Computed values

At the HSE06-D3(BJ)//r²SCAN+rVV10 level, the reaction Mo(CO)6 → Mo(CO)5* + CO at a full inhibitor layer of butyltrihydroxysilane (bound by Si(nBu)(OH)3 + H* → SiC4H11O2* + H2O; 2.8 per nm²) on a-SiO2 (4.1 OH/nm²) (1.45 nm² cell) (remark: not checked against measurements; one patch of a glass that a learned potential made; the slab has a lower form) shows a reaction energy (from the separated reactants to the adsorbed products) of 1.20 eV and a reaction energy (from the separated reactants to the separated products) of 1.57 eV.
At the optB88-vdW//rev-vdW-DF2 level, HCOOH* + F* → HCOO* + HF* over Mo(110) at an F precoverage of 10.7 per nm² (1.12 nm² cell) (remark: not checked against measurements; the layer rearranges into a higher form than its reference, and a lower one may exist; an adsorbed state may be short-lived; the layer has a lower arrangement that the search missed) shows a reaction energy (each species adsorbed separately) of 0.17 eV.
According to r²SCAN+rVV10, the reaction RuO4 → RuO3* + O* at a full inhibitor layer of 2,2,6,6-tetramethyl-3,5-heptanedione (enol) (bound by Hthd → C11H19O2* + ½ H2; 1.3 per nm²) on Cu(111) (clean surface) (1.48 nm² cell) (remark: not checked against measurements; the inhibitors move aside, over an unknown barrier) has a reaction energy (from the separated reactants to the adsorbed products) of -3.65 eV.
According to r²SCAN+rVV10//rev-vdW-DF2, the reaction Mo(NH)F4* → Mo(HF)NF3* on Mo/N-terminated β-Mo2N(001) (remark: this method puts whole depositions too far uphill) has a reaction energy (each species adsorbed separately) of 1.16 eV.
According to optB88-vdW//rev-vdW-DF2, the reaction C2* → 2 C* on Rh(111) (remark: not checked against measurements) has a reaction energy (each species adsorbed separately) of -0.69 eV.
According to optB88-vdW//rev-vdW-DF2, the reaction Ru(EtCp)* + H* → Ru* + EtCpH* on Ru(0001) (EtCpH: 1-ethylcyclopentadiene) (remark: this method puts whole depositions too far uphill) has a reaction energy (each species adsorbed separately) of 0.80 eV.
At the r²SCAN+rVV10//rev-vdW-DF2 level, the reaction SiHN(C(CH3)(NCH3))(CH3)* → Me-amd* + SiH* on Sc/Si-terminated ScSi(010) (axes c < a < b) (Me-amd: N,N'-dimethylacetamidinate) (remark: not checked against measurements; the program warned about an electronic state) shows a reaction energy (each species adsorbed separately) of -1.23 eV.
At the optB88-vdW//rev-vdW-DF2 level, the elementary step Al(CH3)3I* → Al(CH3)2I* + CH3* on Al3Sc(111) with mixed Al/Sc termination (remark: this method puts whole depositions too far uphill; an adsorbate has partly split) shows a reaction energy (each species adsorbed separately) of -0.33 eV.
According to r²SCAN+rVV10, the etch step CCl4(g) → CCl3 (on 2 Pd) + Cl (on 3 Pd), where the CCl3 is held only through its Cl, with no bond from its C to the surface (CCl4 breaking its C-Cl bond) on bare Pd(111) (1.05 nm² cell) (remark: not checked against measurements; a far lower form of the product probably exists; r2SCAN+rVV10's magnetism here may be an artefact) has a reaction energy (from the separated reactants to the product) of -1.34 eV.
According to r²SCAN+rVV10//rev-vdW-DF2, the reaction Zr(CH3NCH2)(N(CH3)2)* → Zr(N(CH3)2)* + CH3NCH2* on Si-terminated ZrSi2(021) (axes c < a < b) (remark: this method puts whole depositions too far uphill) has a reaction energy (each species adsorbed separately) of 0.09 eV.
At the rev-vdW-DF2 on r²SCAN+rVV10 geometries level, the reaction Si-O + H2 → Si-H + H-O of one molecule with one Si-O bond in Si28B6P4O75 glass (a borophosphosilicate with Si, B and P in the atomic proportions 14:3:2) (mean over 3 typical bonds) (remark: the same calculation in r2SCAN+rVV10 missed its lab check on reaction energies; the glass is a bond-switching model) shows a reaction energy (from the free gas and the empty glass, negative if favourable) of 1.22 eV.
At the optB88-vdW//rev-vdW-DF2 level, Ir(CH2CHCH2)(CH2CCH2)* → Ir(CH2CHCH2)* + CH2CCH2* on Ir(111) (remark: this method puts whole depositions too far uphill) shows a reaction energy (each species adsorbed separately) of 0.09 eV.
According to RPBE//r²SCAN+rVV10, the etch step F2(g) → F (on a further Si and a further Si) + F (on its neighbour Si), with the surface's Si-Si parted (the first reaction of F2 near the Si-Si back bond of (*Si)2(*SiH)SiF) on Si(100)-(2×1), with one H on each dimer atom (1.18 nm² cell) (remark: not checked against measurements) has a reaction energy (from the separated reactants to the product) of -4.71 eV.
According to RPBE//rev-vdW-DF2, the reaction OH* → H* + O* on Si-terminated tetragonal MoSi2(112) precovered with 14.5 O per nm² (1.24 nm² cell) (remark: not checked against measurements; the surface itself rearranges; the layer rearranges into a lower form than its reference; the layer has a lower arrangement that the search missed; may include a further rebuilding of the surface) has a reaction energy (each species adsorbed separately) of -0.29 eV.
According to r²SCAN+rVV10//rev-vdW-DF2, the reaction SiHCH3* → SiCH3* + H* on Co(0001) (remark: not checked against measurements) has a reaction energy (each species adsorbed separately) of -0.24 eV.
According to rev-vdW-DF2, the elementary step CH3C(C)C* + * → CH2C(C)C* + H* on Ni(111) (remark: not checked against measurements) has a reaction energy (each species adsorbed separately) of 0.69 eV.
At the RPBE//rev-vdW-DF2 level, the reaction CH3CH(CH3)O* → CH3C(CH3)O* + H* on Al-terminated γ-TiAl(110) (remark: not checked against measurements) shows a reaction energy (each species adsorbed separately) of 0.62 eV.
According to RPBE//rev-vdW-DF2, the reaction SiH* → H* + Si* on Si-terminated Mo3Si(110) (remark: not checked against measurements) has a reaction energy (each species adsorbed separately) of 0.16 eV.
According to optB88-vdW//r²SCAN+rVV10, the reaction MoO2Cl2 → MoO2Cl* + Cl* at a full inhibitor layer of butanethiol (bound by BuSH → C4H9S* + H*; 0.8 per nm²) on bare amorphous HfO2 (1.19 nm² cell) (remark: not checked against measurements; one patch of a glass that a learned potential made) has a reaction energy (from the separated reactants to the adsorbed products) of -2.29 eV.
At the PBE0-D3(BJ) on r²SCAN+rVV10 geometries level, the reaction Zn-O + H2O → Zn-OH + H-O of one molecule with one Zn-O bond in amorphous InGaZnO4 (at one 2.06 Å bond picked as typical, with the attacked Zn bonded to 5 O, and the leaving O to 1 Ga, 1 Zn and 2 In at angles of 95°, 104° and 125° to the bond) (remark: the same calculation in r2SCAN+rVV10 missed its lab check on reaction energies; a learned potential made the glass; other bonds change too; the search is unsure in glasses with a metal; the molecule falls apart with no barrier; includes a lasting rearrangement of the glass) shows a reaction energy (from the free gas and the empty glass, negative if favourable) of 1.30 eV.
According to r²SCAN+rVV10//rev-vdW-DF2, the reaction CH2NH* → CH2N* + H* on Si-terminated HfSi(210) (axes b < c < a) (remark: not checked against measurements) has a reaction energy (each species adsorbed separately) of -0.19 eV.
According to optB88-vdW//rev-vdW-DF2, the reaction SiHF2* → SiF2* + H* on Si-terminated CoSi2(111) (remark: not checked against measurements) has a reaction energy (each species adsorbed separately) of -0.05 eV.
At the rev-vdW-DF2 level, the reaction CHNH2* → CNH2* + H* on Al-terminated θ-CuAl2(001) (remark: not checked against measurements) shows a reaction energy (each species adsorbed separately) of 1.31 eV.
At the optB88-vdW//r²SCAN+rVV10 level, the reaction BuPO3H2 → PC4H11O3(H)* (in which the surface's O-H bond parts, with what it took from the surface in brackets; BuPO3H2 = butylphosphonic acid) on amorphous WO3 with an OH density of 4.1 nm⁻², as a model of native W oxide (1.46 nm² cell) (remark: not checked against measurements; one patch of a glass that a learned potential made) shows a reaction energy (from the separated reactants to the adsorbed products) of -1.79 eV.